Computed values

| Crystal | Symmetry | System | Functional | Remark | Result |
|---|---|---|---|---|---|
| BaHfV₂O₈ | P3̄m1 | -1% biaxial strain in the (10-10) plane | DFT-PBEsol | - | strain energy Es 1.078 meV atom⁻¹; mean in-plane stress (negative in compression) -1.066 GPa |
| LaAgNiZn | R3m | - | PET-OMat-S (machine-learned potential) | - | elastic tensor component C44 20.97 GPa; Poisson's ratio (Voigt–Reuss–Hill average) 0.354; isotropic aggregate VP 3.650 km/s; speed of sound (shear waves, polycrystal) 1.735 km/s; elastic Debye temperature θD 211.9 K |
| B₇N₅P₂ | I4̄m2 | - | DFT-PBEsol | - | E_form -0.70 eV/atom |
| Ga₂Te₂BrI | Cm | - | rVV10 | - | theoretical energy gap 0.75 eV |
| ordered Sn₀.₅Ge₀.₅ | P6̄m2 | +0.75% uniaxial strain along [0001] | DFT (LDA) | - | volume 27.4 Å³/atom |
| MgAu₂SiSe₄ | Pmn2₁ | - | DFT-r2SCAN | - | theoretical energy gap 1.64 eV |
| ordered Mo₀.₅W₀.₅O₂ | P4/mmm | - | optB88-vdW | doubtful: a missing or small moment may come from starting with too little spin, or none | largest on-site spin moment 0.000 μB |
| Zr₂Pt₂GaAs | I4̄2d | - | PET-OMat-S (machine-learned potential) | - | elastic tensor component C44 66.51 GPa; Poisson's ratio (Voigt–Reuss–Hill average) 0.321; isotropic aggregate VP 4.656 km/s; speed of sound (shear waves, polycrystal) 2.391 km/s; elastic Debye temperature θD 293.8 K |
| SrCaAu₂Sn₂ | P3̄m1 | - | DFT-r2SCAN | - | volume 25.5 Å³/atom |
| CdSnGeO₂Br₂ | Cm | - | HLE17 | - | conduction-band effective mass 0.60 mₑ |
| Y₂PtZn | P4/mmm | - | DFT-r2SCAN | - | E_form -0.87 eV/atom |
| La₂AsBi | R3̄m | - | DFT-HSE06 | - | wavenumber of the lowest-lying optical phonon at the Brillouin zone centre (negative if imaginary) 89.54 cm⁻¹ |
| SrNa₆F₈ | R3̄ | on the lattice of SrAg6F8 | B3LYP | - | theoretical energy gap 7.56 eV |
| SrAu₂PdGe | Imm2 | - | DFT (LDA) | - | density of electronic states g(E) within roughly 0.2 eV on either side of the Fermi level 0.455 states/eV per atom |
| Ta₂SbAsO₁₀ | P4̄ | - | rMS-RPBEl | - | E_form -1.77 eV/atom |
| Ga₂AlAs₃ | I4̄m2 | - | DFT-PBEsol | without LO-TO splitting | highest phonon wavenumber at q = 0 (without LO–TO splitting) 373 cm⁻¹ |
| Be2Zn4S5Se | P3m1 | - | DFT-PBEsol | without LO-TO splitting | highest phonon wavenumber at q = 0 (without LO–TO splitting) 614 cm⁻¹ |
| CsHS₃ | P2₁ | - | DFT-PBEsol | - | B0 11 GPa |
| Zr₂PtPdAl₂ | P6̄m2 | - | DFT-PBEsol | - | density of electronic states g(E) within roughly 0.2 eV on either side of the Fermi level 0.546 states/eV per atom; G_Hill 51.16 GPa; aggregate Young's modulus Y (VRH) 137.6 GPa; elastic tensor component C11 273.0 GPa; elastic tensor component C12 120.2 GPa; elastic tensor component C13 107.4 GPa |
| In₂BNAs₂ | Cm | - | DFT-r2SCAN | - | density of electronic states g(E) within roughly 0.2 eV on either side of the Fermi level 0.057 states/eV per atom |
| trigonal AgC2N3 | P3121 | - | LC-ωPBE+SOC | - | theoretical energy gap 9.54 eV |
| In₂Al₅P₃Bi₄ | R3m | - | SevenNet-0 (machine-learned potential) | - | volume 28.9 Å³/atom |
| Ta₂HfSi₃C₆ | P3m1 | - | DFT-PBEsol | - | volume 12.4 Å³/atom |
| La₂AuAg₃ | Pmm2 | at 4 GPa | r2SCAN+SOC | - | density of electronic states g(E) within roughly 0.2 eV on either side of the Fermi level 0.771 states/eV per atom |